{"formula": "ZnO with 4.17% cation-site Ce doping compensated by 4.17% cation-site vacancies in the layered-hexagonal (h-BN-type) phase, layers held planar", "case": "stress-free, one quasi-random Zn44Ce2O48 cell", "xc": "DFT (r2SCAN)", "remark": "not checked against measurements", "energy relative to the wurtzite phase [meV per formula unit]": 123.5}
{"formula": "(Zn, Ge) co-doped layered hexagonal GaN with 16.7% Zn and 16.7% Ge on the cation sites, layers held flat", "case": "stress-free, one quasi-random Ga32Zn8Ge8N48 cell", "xc": "DFT (PBEsol)", "remark": "not checked against measurements", "energy relative to the wurtzite phase [meV per formula unit]": 433.5}
{"formula": "(Ga, Y)-codoped AlN in the rocksalt structure (12.5% and 12.5% of cation sites, respectively)", "case": "stress-free, one quasi-random Al36Ga6Y6N48 cell", "xc": "DFT (PBEsol)", "remark": "the same calculation in r2SCAN+rVV10 missed its lab check", "energy relative to the wurtzite phase [meV per formula unit]": 298.9}
{"formula": "(Zn, Mo)-codoped AlN in the rocksalt structure (25% and 8.33% of cation sites, respectively)", "case": "stress-free, one quasi-random Al32Zn12Mo4N48 cell", "xc": "r2SCAN+rVV10", "remark": "this method missed its lab check; an electronic state is unsure; a structure has almost no gap, so the k-mesh may be too coarse", "energy relative to the wurtzite phase [meV per formula unit]": 308.5}
{"formula": "lithium and phosphorus co-doped zinc blende GaN, 12.5 at.% Li and 12.5 at.% P on the cation sublattice", "case": "stress-free, one quasi-random Ga36Li6P6N48 cell", "xc": "HSE06 on r2SCAN+rVV10 geometries", "remark": "not checked against measurements", "energy relative to the wurtzite phase [meV per formula unit]": -78.1}
{"formula": "rock salt Al0.67Sc0.33N with Si on 2.08% of the cation sites and C on 2.08% of the anion sites", "case": "stress-free, one quasi-random Al31Sc16SiCN47 cell", "xc": "DFT (r2SCAN)", "remark": "the same calculation in r2SCAN+rVV10 missed its lab check", "energy relative to the wurtzite phase [meV per formula unit]": 173.9}
{"formula": "sodium and boron co-doped zinc blende ZnO, 16.7 at.% Na and 16.7 at.% B on the cation sublattice", "case": "stress-free, one quasi-random Zn32Na8B8O48 cell", "xc": "DFT (PBEsol)", "remark": "not checked against measurements", "energy relative to the wurtzite phase [meV per formula unit]": 7.2}
{"formula": "(Mg, W)-codoped AlN in the rocksalt structure (25% and 8.33% of cation sites, respectively)", "case": "stress-free, one quasi-random Al32Mg12W4N48 cell", "xc": "r2SCAN+rVV10", "remark": "this method missed its lab check", "energy relative to the wurtzite phase [meV per formula unit]": 62.6}
{"formula": "(Na, Y)-codoped ZnO in the rocksalt structure (16.7% and 16.7% of cation sites, respectively)", "case": "stress-free, one quasi-random Zn32Na8Y8O48 cell", "xc": "DFT-LDA", "remark": "the same calculation in r2SCAN+rVV10 missed its lab check", "energy relative to the wurtzite phase [meV per formula unit]": -3.3}
{"formula": "(Be, Ge)-codoped GaN in the rocksalt structure (4.17% and 4.17% of cation sites, respectively)", "case": "stress-free, one quasi-random Ga44Be2Ge2N48 cell", "xc": "DFT-LDA", "remark": "the same calculation in r2SCAN+rVV10 missed its lab check", "energy relative to the wurtzite phase [meV per formula unit]": 871.2}
{"formula": "cubic rocksalt (B1) Zn0.67Mg0.33O doped with zirconium on 4.17% of the cation sites, charge-balanced by vacancies on 4.17% of the cation sites", "case": "stress-free, one quasi-random Zn28Mg16Zr2O48 cell", "xc": "r2SCAN+rVV10", "remark": "this method missed its lab check", "energy relative to the wurtzite phase [meV per formula unit]": -35.2}
{"formula": "zinc blende Al0.75Sc0.25N with Mg on 2.08% of the cation sites and Zr on 2.08% of the cation sites", "case": "stress-free, one quasi-random Al34Sc12ZrMgN48 cell", "xc": "DFT (PBEsol)", "remark": "not checked against measurements", "energy relative to the wurtzite phase [meV per formula unit]": 103.7}
{"formula": "B3-type GaN with Fe at 8.33% cation-site occupancy", "case": "stress-free, one quasi-random Ga44Fe4N48 cell", "xc": "r2SCAN+rVV10", "remark": "not checked against measurements; an electronic state is unsure", "energy relative to the wurtzite phase [meV per formula unit]": 15.0}
{"formula": "(Mg, Ge) co-doped layered hexagonal GaN with 16.7% Mg and 16.7% Ge on the cation sites, layers held flat", "case": "stress-free, one quasi-random Ga32Mg8Ge8N48 cell", "xc": "DFT (r2SCAN)", "remark": "not checked against measurements", "energy relative to the wurtzite phase [meV per formula unit]": 416.7}
{"formula": "B3-type BeO with Mg at 25% cation-site occupancy", "case": "stress-free, one quasi-random Be36Mg12O48 cell", "xc": "DFT (PBEsol)", "remark": "not checked against measurements", "energy relative to the wurtzite phase [meV per formula unit]": 48.6}
{"formula": "beryllium and silicon co-doped zinc blende AlN, 16.7 at.% Be and 16.7 at.% Si on the cation sublattice", "case": "stress-free, one quasi-random Al32Be8Si8N48 cell", "xc": "DFT (PBEsol)", "remark": "not checked against measurements", "energy relative to the wurtzite phase [meV per formula unit]": 8.7}
{"formula": "(Be, Hf)-codoped GaN in the rocksalt structure (4.17% and 4.17% of cation sites, respectively)", "case": "stress-free, one quasi-random Ga44Be2Hf2N48 cell", "xc": "DFT-LDA", "remark": "the same calculation in r2SCAN+rVV10 missed its lab check", "energy relative to the wurtzite phase [meV per formula unit]": 790.2}
{"formula": "cubic rocksalt (B1) ZnO doped with scandium on 12.5% of the cation sites, charge-balanced by vacancies on 6.25% of the cation sites", "case": "stress-free, one quasi-random Zn39Sc6O48 cell", "xc": "DFT (r2SCAN)", "remark": "the same calculation in r2SCAN+rVV10 missed its lab check", "energy relative to the wurtzite phase [meV per formula unit]": 58.5}
{"formula": "gallium and gadolinium co-doped zinc blende AlN, 4.17 at.% Ga and 4.17 at.% Gd on the cation sublattice", "case": "stress-free, one quasi-random Al44Ga2Gd2N48 cell", "xc": "HSE06 on r2SCAN+rVV10 geometries", "remark": "not checked against measurements", "energy relative to the wurtzite phase [meV per formula unit]": 53.8}
{"formula": "zincblende Zn0.67Mg0.33O with 8.33% Sc and 4.17% charge-compensating vacancies on the cation sublattice", "case": "stress-free, one quasi-random Zn26Mg16Sc4O48 cell", "xc": "DFT (r2SCAN)", "remark": "not checked against measurements", "energy relative to the wurtzite phase [meV per formula unit]": 58.2}
{"formula": "layered hexagonal (held flat) BeO", "case": "stress-free", "xc": "RPA@r2SCAN on r2SCAN+rVV10 geometries", "remark": "not checked against measurements", "energy relative to the wurtzite phase [meV per formula unit]": 291.5}
{"formula": "Y-alloyed layered hexagonal AlN (buckling fixed at zero) with an overall Y cation fraction of 25% and layer-by-layer dopant filling of contiguous basal planes", "case": "stress-free, Al36Y12N48 cell", "xc": "DFT-LDA", "remark": "not checked against measurements", "energy relative to the wurtzite phase [meV per formula unit]": 270.7}